Q: What does r2SCAN give for Cu2IrO5 (C2/c)?
A: The mass per unit volume is 8.39 g/cm^3, the energy above the lowest-energy combination of other phases is 56 meV/atom, the cohesive energy Ec is 4.35 eV/atom and the density of states at the Fermi level is 0.44 per eV per atom.

Task: estimate the r2SCAN result for Zr6AlGe (C2/m).
Answer: ΔHf -0.39 eV/atom

Q: What does r2SCAN give for Sc2MoO5 (P4/m)?
A: The ΔHf is -3.08 eV/atom.

Q: What does r2SCAN give for La2Ge (I4/mmm)?
A: The mass per unit volume is 6.37 g/cm^3, the cohesive energy Ec is 4.64 eV/atom and the density of states at the Fermi level is 0.875 per eV per atom.

Task: estimate the r2SCAN result for Hf3Mn2RuO (F-43m).
Answer: site magnetic moment (max.) 3.25 μB, Js 0.00 T, Fermi-level spin polarization magnitude 0.00 % and energy of the lowest non-ferromagnetic order relative to the ferromagnetic state -179 meV per magnetic atom

Task: estimate the r2SCAN result for Al3O5H (C2/c).
Answer: rigidity modulus 166 GPa and Young's modulus (Y) 405 GPa

Q: What does the RPA on formation and cohesion (on r²SCAN's orbitals) give for Sr2C3 (C2/m)?
A: The ACFDT-RPA formation energy is -0.17 eV/atom and the RPA cohesive energy is 5.05 eV/atom.

Task: estimate the r²SCAN+rVV10 result for RuSF2 (R-3m).
Answer: mass per unit volume 5.07 g/cm^3, energy above the lowest-energy combination of other phases 145 meV/atom and cohesive energy Ec 4.23 eV/atom

Q: What does r2SCAN give for Mn3FeB2 (Fmm2)?
A: The magnetization M is 0.00 μB/atom.

Task: estimate the r2SCAN result for Mg5O3 (R3m).
Answer: magnetization M 0.00 μB/atom

Q: What does r2SCAN give for the Nb3Mn3ZnSi2 (11-20) surface (P-62c)?
A: The surface energy is 2.37 J m-2.

Experiment gives HgGa2Se4 (I-4) a band gap of 1.95 eV (single crystal, photoelectric measurements).
Task: estimate the DD-r²SCANH with spin-orbit coupling result for defect chalcopyrite mercury gallium selenide.
Answer: computed electronic band gap 1.98 eV

Q: What does r2SCAN give for Cs2SnI4Cl2 (I4/mmm)?
A: The ΔHf is -1.30 eV/atom.

Q: What does r²SCAN+U+rVV10 give for Pb3TiO4 (P4/ncc)?
A: The magnetization M is 0.00 μB/atom.

Task: estimate the r2SCAN result for FeIr2B (P-6m2).
Answer: ΔHf -0.17 eV/atom

Task: estimate the r2SCAN result for CrAl (Pm-3m).
Answer: magnetization M 0.00 μB/atom